The band of the antisymmetric Hf-Cl stretch of Cl bonded to Hf (2 modes per cell) at the reacting site after the step Ge-H* + HfCl4 → Ge-HfCl3* + HCl on hydrogen-terminated germanium (100)-(2×1) with one hydrogen atom at each end of every dimer (1.3 nm² per periodic cell) was studied in rev-vdW-DF2 (remark: not checked against measurements; the product may have lower forms), where its infrared intensity I⊥ (per cell, field perpendicular to the surface plane) equals 1.2 km/mol.

Interstitial H in diamond cubic Si (Fd-3m) (charge -1, no free-carrier scattering, 1e20 defects/cm³) was studied in r²SCAN + T-matrix and Boltzmann transport (remark: this method missed its lab check on dopants that give free carriers), where its phonon thermal conductivity at 300 K including only the defect's force-constant perturbation and not its mass equals 125 W m⁻¹ K⁻¹.

the third transition state in the aqueous cleavage of the Si-O bond of Si(OH)3-OAs(OH)2 (a cluster model of arsenic-doped oxide) by water (3 further explicit waters, in pure water, associative path; at this point: Si-O breaks and H transfer) was studied in B3LYP-D4/C-PCM, where its length of the Si–O bond to the leaving group equals 1.878 Å and its magnitude of the unstable-mode frequency equals 528 cm⁻¹.

an isolated slab of 4 cation layers cleaved from bulk rutile GeO2 (P42/mnm) along the (110) plane (2×1 supercell, 1 H2O adsorbed on each surface per 36 Å² cell) was studied in PBEsol on r²SCAN+rVV10 geometries (remark: the same calculation in r2SCAN+rVV10 missed its lab check), where its surface energy σ (mean of both faces, relative to the crystal and free H2O at 0 K) equals 0.41 J m⁻² and its ΔE per adsorbed H2O with respect to the clean film (negative when adsorption is favored) equals -1.318 eV.

Within ωB97M-V//ωB97X-D3(BJ), gaseous W(OMe)3 (name: trimethoxotungsten) is found to have a W(5d) character of the hole left by vertical ionisation of 60 %, a W(6s) character of the hole left by vertical ionisation of 37 % and an RMS radius of the vertically ionized orbital of 1.6 Å.

the reaction Rh(cyclo[CH2CH2CHCHCH2CHCHCH])(EtCp)* → Rh(EtCp)* + cyclo[CH2CH2CHCHCH2CHCHCH]* on Rh(111) was studied in optB88-vdW//rev-vdW-DF2 (remark: the same calculation in rev-vdW-DF2 missed its lab check; DFT didn't follow the whole path), where its ETS − EIS, with the adsorbed reactant as initial state equals 1.03 eV.

the gas-phase dissociation Al(iPr)Cl2⁺ → AlCl2⁺ + iPr was studied in ωB97M-V//ωB97X-D3(BJ) (remark: not checked against measurements), where its E_diss at 0 K equals 1.92 eV.

Within B2GP-PLYP-D3(BJ)//ωB97X-D3(BJ), the gas-phase dissociative ionization e⁻ + Si(nPr)(OMe)3 → Si(nPr)(OMe)2⁺ + OCH3 + 2 e⁻ (remark: not checked against measurements) is found to have a 0 K thermochemical threshold energy of 10.93 eV.

Within rev-vdW-DF2//r²SCAN+rVV10, 3-hexyne adsorbed on clean (0001) facet of Ru (in-plane cell area 1.01 nm²) (remark: this method missed its lab check on desorption) is found to have an E_ads of the molecule (negative = bound) of -3.21 eV.

O_i migration in Al3Sc intermetallic (#221) (O2 pressure of 1 bar, dilute limit assumed, compound phases excluded) was studied in RPBE + harmonic transition-state theory on rescaled r²SCAN geometries and vibrations (remark: not checked against measurements; beyond the dilute limit, so only a formal value), where its base-10 logarithm of the permeability in atoms per meter per second at 100 °C equals 44.8, its base-10 logarithm of the permeability in atoms per meter per second at 400 °C equals 32.9 and its base-10 logarithm of the permeability in atoms per meter per second at 800 °C equals 27.3.

Within PBE0-D3(BJ)/SMD//B3LYP-D4 with no outer waters, the aqueous conversion of [Ti(C6H6NO6)(OH)(H2O)] (distorted octahedral, singlet, ligand bound by 1 amine N and 3 carboxyl O) to [Ti(C6H6NO6)(OH)(H2O)2] (pentagonal bipyramidal, singlet, ligand bound by 1 amine N and 3 carboxyl O) (balanced by liquid water; ligand, in any protonation state: nitrilotriacetate) (remark: not checked against measurements) is found to have a standard Gibbs energy difference (products − reactants) at 25 °C of 25.4 kJ mol⁻¹.

A surface Mo atom (bonded to O and 10 Mo, and to S of the adsorbate; 1.1 Å below the adsorbate-free surface's top heavy atom) beside intact adsorbed H2S on p(2×1)-O/Mo(110) (0.5 ML, threefold hollow) (coverage = 0.89/nm2) was studied in r²SCAN+rVV10 (remark: at best metastable, as a reacted form is lower), where its interatomic distance between bonded Mo and O atoms equals 2.11 Å, its shortest Mo–Mo bond length equals 2.60 Å, its d_max(Mo–Mo) equals 3.23 Å and its Mo–S(ads) bond length equals 2.63 Å.